Simulation summary

Compound & Space group & Case & Method & Remark & Result \\
\hline
monoclinic HfO2 & P21/c & La on Hf's site next to N on O's site, charge -1, spin 1/2, on the O site with 4 Hf at a mean 2.20 Å, about C1 symmetry, nucleus: La with 6 O at 2.23 to 2.44 Å and 1 N at 2.42 Å, part of the defect, 2.42 Å from the atom with the most spin & DD-PBE0 on HSE06 geometries & this charge is never the stable one; the isotropic part lacks core polarization & ¹³⁹La Fermi contact hyperfine coupling 158 MHz; b(¹³⁹La) (A∥ = a_iso + 2b) 73.7 MHz \\
conversion of adsorbed BH3 and adsorbed chlorine into adsorbed BH2 and adsorbed HCl on W(110) & - & - & rev-vdW-DF2 & this method missed its lab check & ΔE‡ from the separately adsorbed reactants 2.32 eV \\
α-cristobalite SiO2(101) with 4.9 single silanols per nm² & - & band of the bend of CH bonded to two C and O (mixed with the umbrella of CH3 bonded to C; 3 modes per cell) at the reacting site after the step O-SiMe3* + [AlMe2(OiPr)]2 → O-Al2Me3(OiPr)2* + SiMe4 (earlier: SiMe3(NMe2) binds at O-H and loses NMe2 as HNMe2), 1.6 nm² cell & PBEsol & not checked against measurements; the product may have lower forms & absolute IR intensity A per cell (E-field perpendicular to the surface) 2.2 km/mol \\
clean Si0.5Ge0.5(100)-p(2×2) with buckled dimers & - & O atom (bonded to C, and to Si of the surface) of intact adsorbed CO2, surface coverage 0.82 nm⁻² & r2SCAN ΔSCF on r2SCAN+rVV10 geometries & not checked against measurements; one random arrangement of the alloy & O 1s binding energy shift relative to O bonded to C in gas-phase CO2 -4.91 eV; initial-state contribution to the O 1s core-level shift relative to O bonded to C in gas-phase CO2 -1.01 eV; screening contribution to the O 1s binding energy shift with respect to O bound to C in gaseous CO2 -3.90 eV \\
a-As2Se3 & - & one triplet O2 molecule, single-cell bottleneck, center-to-nearest-atom distance 1.57 Å in the pristine glass, closest approach 2.91 Å between O and As, evaluated at the transition state & r2SCAN+rVV10 & a learned potential made the glass; the search can miss sites where the gas takes an electron or reacts; one of the path's saddles is unconfirmed, so the barrier may be too low & net charge of the molecule from Bader analysis -0.15 e; guest-to-free-molecule spin moment ratio 0.94; intramolecular bond distance 1.233 Å; maximum atomic displacement of the glass 1.53 Å; distortion energy of the glass matrix 0.48 eV \\
amorphous phase of In-Ga-Zn-O with 2:1:2 cation stoichiometry & - & O atom (bonded to 1 In, 1 Ga and 2 Zn; 3.71 Å from the defect) at an O vacancy holding one H (charge +1; as H on metal; the missing O was bonded to 2 In and 1 Zn; nearest metals In at 2.0 Å, Zn at 2.1 Å, In at 2.1 Å, Zn at 2.9 Å and Ga at 3.6 Å) & r2SCAN & such values missed their lab check; a learned potential made the glass & ¹⁷O quadrupolar coupling constant C_Q -1.18 MHz; EFG asymmetry parameter η 0.41 \\
the reaction SiCl4* → SiCl3* + Cl* on Si-terminated Mo3Si(110) precovered with 7.4 Br per nm² & - & 1.35 nm² cell & rev-vdW-DF2 & the saddle has no imaginary mode on a rigid slab; the layer rearranges into a higher form than its reference, and a lower one may exist; a lower path may have been missed & silicon-chlorine distance in the activated complex (bond being broken) 3.42 Å; Bader charge on the adsorbate in the transition state (net) -0.70 e; zero-point energy correction to the forward activation energy -0.03 eV \\
amorphous InGaZnO4 with 6.9 OH/nm² & - & band of the C-C stretch of CH3 bonded to C (mixed with the rock of CH3 bonded to C; the 2nd highest in wavenumber of 4 such; one mode per cell) at the reacting site before the step O-SiH2(NHtBu)* + H2O → O-SiH2(OH)* + tBuNH2 (earlier: SiH2(NHtBu)2 binds at O-H and loses NHtBu as tBuNH2), 1.2 nm² per periodic cell & r2SCAN+rVV10 & such values missed their lab check in r2SCAN+rVV10; one small patch, and a learned potential made the glass & harmonic normal-mode frequency 919 cm⁻¹; harmonic wavenumber after deuteration (H → D) 747 cm⁻¹ \\
polar orthorhombic (Pca21) HfO2 with Al on 6.25% of the cation sites and Nb on 6.25% of the cation sites & - & clamped to the polar phase's (001) plane at -2% biaxial strain, in its own lowest orientation, one quasi-random Hf28Al2Nb2O64 cell & HSE06 on r2SCAN+rVV10 geometries & not checked against measurements & energy relative to the polar orthorhombic Pca2_1 film -25.3 meV per formula unit \\
disilicon dinitride oxide (Si2N2O) & Cmc21 & nitrogen monovacancy adjacent to a boron-on-silicon substitution (V_N–B_Si), global-minimum configuration found for each charge state & DD-r2SCAN & not checked against measurements & relaxation volume in charge state 0 -10.8 Å3; rate of change of formation energy with (001) in-plane biaxial tensile strain at charge 0 115 meV/%; dE_f/dε (uniaxial stress ∥ [100], tensile ε > 0, q = 0) 49 meV/% \\
trivalent silicon center bonded to one Si and two O atoms near the interface in SiO2-covered Si0.75Ge0.25(110) strained to match Si & - & 1.4 Å into the amorphous SiO2 from interface 1, total charge 0, reaction: Si-Cl + H2O → Si-OH + HCl & HSE06 & one path at one site in one model; not checked against measurements & energy of the initial state with respect to a lone neutral passivated site and a free H2O molecule -0.06 eV; final-state energy relative to the isolated neutral passivated site and gas-phase H2O -0.06 eV \\
polar orthorhombic (space group No. 29) Hf0.5Zr0.5O2 co-substituted with La (6.25% of cation sites) and Gd (6.25% of cation sites) plus compensating O-site vacancies (3.12% of O sites) & - & zero external stress, single Hf14Zr14La2Gd2O62 SQS cell, concerted ferroelectric switching by O migration across the cation layers via Pbcm & r2SCAN+rVV10 & not checked against measurements & polarisation switching barrier 158.1 meV per formula unit; relative energy of the reversed state (initial state = 0, dopants not redistributed) 37.1 meV per formula unit; c-axis spontaneous polarization, half the polarization change on switching 69.4 μC/cm² \\
hafnon (hafnium orthosilicate) & - & interstitial hydrogen atom adjacent to a hafnium monovacancy (H_i–V_Hf), charge -1, atom: O with 1 H at 0.98 Å, 1 Si at 1.64 Å and 1 Hf at 2.28 Å, 1.0 Å from the defect & HSE06 ΔSCF on r2SCAN geometries & such values missed their lab check & O 1s XPS chemical shift relative to the defect-free host 1.27 eV \\
3C-silicon carbide & F-43m & carbon monovacancy adjacent to a phosphorus-on-silicon substitution (V_C–P_Si), 3C polytype, charge 0, spin 1/2, about Cs symmetry, nucleus: C with 4 Si at 1.88 to 1.91 Å, 4.79 Å from the atom with the most spin, mean of 2 alike & HSE06 & - & ¹³C Fermi contact term a 37.7 MHz; dipolar ¹³C hyperfine coupling constant T (A∥ = a_iso + 2T) 3.44 MHz; N↑ − N↓ in the atom's Voronoi cell 0.039 electrons; integrated s spin density inside the atomic PAW sphere 0.006 electrons; p contribution to the site's PAW-sphere spin magnetisation 0.018 electrons \\
monoclinic zirconium oxide & P21/c & tungsten-on-zirconium substitution (W_Zr), charge +1, spin 1/2, about C1 symmetry, nucleus: O with 1 W at 2.02 Å and 2 Zr at 2.10 Å, 2.02 Å from the atom with the most spin & r2SCAN on HSE06 geometries & in a test radical the isotropic part was over 25% off the all-electron value & isotropic hyperfine parameter a for ¹⁷O -1.21 MHz; anisotropic part b of the ¹⁷O hyperfine interaction (A∥ = a_iso + 2b) -3.07 MHz \\
rupture of the Si–N linkage upon H2F3⁻ attack on Si(OH)3–NHSi(OH)3 (a molecular model of silicon nitride) in aqueous media & - & associative pathway, 3 additional explicit waters, etchant concentration 1 mol/L & LC-ωPBE-D3(BJ)/SMD//B3LYP-D4 & this method missed its lab check; ωB97M-V's Si-N barriers are far below those from measured etch rates & ΔG‡(25 °C, largest rise from reactants or any earlier minimum) 44.8 kJ/mol; log₁₀(k_TST/s⁻¹) per bond (25 °C, [etchant] = 1 M) 4.9 \\
diamond-cubic germanium & - & phosphorus–vacancy pair (V_Ge–P_Ge), total spin moment of 1 μB in the -2 charge state and 0 μB in the -3 charge state & DD-r2SCAN & less sure for a partly filled level; such barriers missed their lab check, and real ones can be far lower & classical barrier for electron capture at charge state -2 (configuration-coordinate diagram) 0.02 eV; Marcus barrier for electron capture in charge state -2 0.02 eV; Marcus hole-capture barrier, q = -3 1.42 eV \\
2H-aluminum nitride & - & nitrogen monovacancy adjacent to a calcium-on-aluminum substitution (V_N–Ca_Al), global-minimum configuration found for each charge state & HSE06 & not checked against measurements & relaxation volume in charge state 0 8.7 Å3; rate of change of formation energy with (001) in-plane biaxial tensile strain at charge 0 -223 meV/%; strain derivative of the defect formation energy for uniaxial stress along [100] (tensile strain positive), charge state 0, minimum over defect orientations -94 meV/%; strain derivative of the defect formation energy for uniaxial stress along [100] (tensile strain positive), charge state 0, maximum over defect orientations -49 meV/% \\
Si–N bond scission by aqueous HF/H3PO4 in the SiN_x model cluster Si(NHSiH3)2F-NHSiH3 & - & associative route in 1 M pre-associated etchant with 3 extra explicit solvent waters & LC-ωPBE-D3(BJ)/SMD//B3LYP-D4 & this method missed its lab check; the change with temperature is unreliable; another of the molecules may react from a side branch more easily; rough, as its top isn't a saddle; ωB97M-V's Si-N barriers are far below those from measured etch rates & log₁₀(k_TST/s⁻¹) per bond (80 °C, [preassociated etchant] = 1 M) 5.6; log₁₀(k_TST/s⁻¹) per bond (160 °C, [preassociated etchant] = 1 M) 5.1 \\
amorphous Ga-Zn mixed oxide with a molar Ga-to-Zn ratio of 5:1 & - & O atom (neighbours Ga at 1.85 Å (which has 4 O), Ga at 1.86 Å (5 O), Zn at 2.01 Å (5 O)), defect-free cell from quench 1, reconstructed into a lower-energy geometry, 1 eV spectral smearing, energy scale anchored to the experimental peak of ZnO & r2SCAN with a full core hole & not checked against measurements; a learned potential made the glass & O K-edge XANES peak height (absolute cross section, peak 1 of 4) 1.20 Mb; X-ray absorption cross-section σ at the 2nd of 4 O K-edge peaks 0.80 Mb; σ_peak (O K-edge XAS, peak 3 of 4) 1.08 Mb; O K-edge NEXAFS peak height (absolute cross section, 4th of 4 peaks) 0.41 Mb \\
β-ZrF4(100) & - & ligand transfer F* + Al(CH3)3 → CH3* + AlF(CH3)2, which hands CH3 to a top Zr atom (originally bonded to 6 F), 1.54 nm² cell & ωB97M-V//r2SCAN+rVV10 & not checked against measurements & ΔE of the deepest bound state found vs. the separated reactants -1.84 eV; reaction energy from the deepest bound state found to the separated products 2.08 eV \\
Si3H8* → SiH3SiH2SiH2* + H* on Ru/Si-terminated CsCl-type RuSi(110) with 7.2 Cl/nm² preadsorbed & - & slab cell with a surface area of 0.97 nm² & r2SCAN+rVV10//rev-vdW-DF2 & the same calculation in rev-vdW-DF2 missed its lab check on clean surfaces' barriers; the barrier may be too high, as the path starts above the reactants' lowest state; the saddle has no imaginary mode on a rigid slab; the surface itself rearranges; the layer rearranges into a higher form than its reference, and a lower one may exist; the clean surface was searched harder than the layer; the saddle is mainly another motion than the bond's breaking & ΔETS relative to the clean surface (gas-phase reference for both) 2.40 eV \\
Mo(NH3)I2* decomposition to Mo(NH2)I2* + H* over Mo/N-terminated β-Mo2N(001) & - & - & RPBE//rev-vdW-DF2 & this method puts whole depositions too far uphill; the program warned about an electronic state & energy change of the surface reaction, each species adsorbed on its own -0.38 eV \\
rhodium aluminide (RhAl) & Pm-3m & rhenium diffusion via vacancies, Rh-site species + V_Rh pair, chemical-potential range cut off by elemental precipitation or spontaneous vacancies, stability against other compounds not imposed & r2SCAN & this method missed its lab check; diffusion in real samples may be far faster & Q with thermal equilibrium vacancies (Rh-rich limit) 6.49 eV; Q with thermal equilibrium vacancies (Al-rich limit) 4.71 eV \\